Al2Ge5Ir2Os [I4/mmm, tetragonal], (112) surface
functional: DFT-r2SCAN
workfunction: 4.56 eV

Ag4Mn3O8 [R32, rhombohedral]
functional: r2SCAN+U
net spin moment: 0.60 μB per atom

O8Pt3Sn [P2/m, monoclinic], temperature: 300
functional: DFT-r2SCAN
κ_ph ∥ c (300 K, BTE, r2SCAN): 36.74 W/m-K

Bi6O12Te [P-1, triclinic]
functional: DFT-HSE06
calculated VBM–CBM gap: 3.61 eV

GaMg2NbO6 [R3, rhombohedral]
functional: DD-r2SCANH with spin-orbit coupling
difference between the lowest direct and fundamental band gaps (E_dir − E_g) in DD-r2SCANH: 0.01 eV

Na2NiTiO4 [P2/c]
functional: r2SCAN+U
calculated minimum direct band gap: 3.36 eV

CaGa2N2 [P-6m2, hexagonal]
functional: DFT-r2SCAN
enthalpy of formation: -0.74 eV atom⁻¹

Cu3SbTe3W [R3m, rhombohedral]
functional: DFT-r2SCAN
enthalpy of formation: -0.03 eV atom⁻¹

NaCaSnCl5 [P1]
functional: r2SCAN+rVV10
enthalpy of formation: -1.97 eV atom⁻¹

cubic In2S4Zn, bands: hse06, direction: fastest, kelvin: 300, field: 100, length: 50
functional: ensemble Monte Carlo (on r2SCAN's valleys corrected by HSE06)
maximum electron drift velocity: 1.25 10⁷ cm/s
field E at which electron v_d reaches 90% of v_max: 30 kV/cm
percentage fall in electron velocity from its maximum on doubling the field: 16 %
electron drift velocity v_d at E = 100 kV/cm: 1.05 10⁷ cm/s
ensemble-averaged electron energy at a field strength of 100 kV/cm: 0.278 eV
electron v_avg from x = 0 to 50 nm under an applied field of 100 kV/cm: 1.92 10⁷ cm/s

La2O2P2Si [Ibam, orthorhombic]
functional: DFT-r2SCAN
bulk modulus K: 61 GPa

IrS2TeY [Pnma, orthorhombic]
functional: DFT-r2SCAN
enthalpy of formation: -1.16 eV atom⁻¹

GeO6Sn2 [P42/mnm, tetragonal], (110) surface
functional: DFT-r2SCAN
surface energy: 1.22 J m⁻²

CuNaO2 [Pnnm, orthorhombic]
functional: r2SCAN+U
mass per unit volume: 4.39 g/cm^3
signed distance to the hull of all other phases (positive above): 28 meV per atom

BS8W3 [Pmc21, orthorhombic]
functional: r2SCAN+rVV10
net spin moment: 0.00 μB per atom

AlHf5N8 [F-43m]
functional: DFT-r2SCAN
remark: the magnetic order is undecided
max. atomic moment: 0.12 μ_B
saturation magnetization: 0.06 T
magnitude of the spin polarisation P at the Fermi energy: 86 %
energy by which FM order is favored over the best competing order: 3 meV per magnetic atom